alpha-quartz GeO$_{2}$ (space group P3$_{1}$21, #152), Co$_\text{Ge}$ center
functional: r²SCAN
remark: this charge state isn't settled
nearest-neighbour Co–O distance, charge state -1: 1.83 Å
displacement of Co from the lattice site in charge state -1: 0.06 Å
nearest-neighbour Co–O distance, charge state -2: 1.93 Å
displacement of Co from the lattice site in charge state -2: 0.11 Å

t-ZrO$_{2}$, Co$_\text{Zr}$ center
functional: r²SCAN
remark: this charge state isn't settled
nearest-neighbour Co–O distance, charge state +7: 1.71 Å
displacement of Co from the lattice site in charge state +7: 0.58 Å
nearest-neighbour Co–O distance, charge state +6: 1.76 Å
displacement of Co from the lattice site in charge state +6: 0.57 Å
nearest-neighbour Co–O distance, charge state +4: 1.78 Å
displacement of Co from the lattice site in charge state +4: 0.47 Å